{"formula": "OH-terminated α-cristobalite SiO2(101) with 4.9 single Si-OH groups per nm²", "case": "band of the twist of CH2 bonded to two C (mixed with the bend of CH bonded to two C and Ir; wag of CH2 bonded to two C; 5 modes per cell) at the reacting site after the step O-H* + Ir(EtCp)(cod) → O-Ir(cod)* + EtCpH (cod = 1,5-cyclooctadiene), 1.6 nm² per periodic cell", "xc": "PBEsol", "remark": "such values missed their lab check in r2SCAN+rVV10; another conformer than in r2SCAN+rVV10; the product may have lower forms", "harmonic wavenumber (intensity-weighted mean) [cm-1]": 1157}